1. KRbMnF5 (space group Pmmm): HSE06 volume 18.7 Å³/atom
2. Ge4SSe3, sheet: HSE06 calculated largest eigenvalue gap in the neighborhood of the Fermi level 1.389 eV, calculated energy of the lowest unoccupied state relative to the highest occupied state 1.389 eV
3. spinel Ni2GeO4: PBEsol+DMFT maximum long-time d-shell magnetic moment in the paramagnetic phase 1.871 μB, largest instantaneous d-shell magnetic moment 1.906 μB
4. BaMgAg (space group P4/nmm), (100) slab, 9.4 Å thick film: HSE12s work function 2.75 eV
5. Pd3Pt2Ag3 (space group Amm2): GGA-PBEsol volume 15.3 Å³/atom
6. Sc5Co2 (space group C2/c): LDA (remark: doubtful: it includes the strain energy of another functional's geometry) formation energy per atom -0.24 eV per atom
7. Ba2CN2BrI (space group Cm), neutral iodine vacancy (V_I), supercell size: 28 atoms: r²SCAN net spin magnetisation per cell 1.002 μB, maximum local spin moment 0.020 μB
8. lithium niobite (LiNbO2), calcium-for-niobium substitution (Ca_Nb), 1 in every 8 substituted: GGA-PBEsol (remark: doubtful) energy of substitution 2.15 eV
9. Mg3Pd5AuZn3 (space group Imm2): HSE06 N(E) within ~0.4 eV of EF 0.237 states/eV per atom
10. Au5Ag4 (space group I4/mmm), neutral silver vacancy (V_Ag), supercell size: 27 atoms: HSE06 N(E) within ~0.4 eV of EF 0.221 states/eV per atom
11. Sc3CoAl3Sn2 (space group P-62m), (10-10) slab, 12.0 Å thick film: HSE06 calculated E_gap 0.00 eV
12. SrMgPtGa2 (space group Imm2), (100) slab, 4.4 Å thick film: TM calculated E_gap 0.00 eV